* NaO (#71): GLLB-SC calculated minimum direct band gap 5.317 eV
* scheelite-type CaMoO4 (#88), Si at the O position (Si_O), 1 in every 16 substituted: PBEsol+DMFT largest lasting magnetic moment of any d shell in the paramagnetic regime 0.846 Bohr magnetons, maximum instantaneous local moment of a d shell 1.696 Bohr magnetons
* HfTi2ZrO8 (I-4): revTPSS calculated energy gap 3.36 eV
* Ni4Al, (001) film, about 7 Å thick, with In for the outermost Al: r2SCAN (remark: doubtful: the cells may be in different spin or electronic states, so their differences needn't come from the stated change) vacuum work function 4.67 eV
* ZrWN2 (#174): LDA mean density of states in a window of roughly ±0.4 eV centred on EF 0.174 states/eV per atom
* TiNiGe2 (#129): PBEsol bulk modulus 136 GPa
* CaTiF6 (001) (#225), 16.5 Å thick film: SOGGA electron affinity 4.50 eV
* LaH2Cl (#166): r2SCAN+D4 reciprocal of the direction-averaged inverse hole effective mass 0.517 m0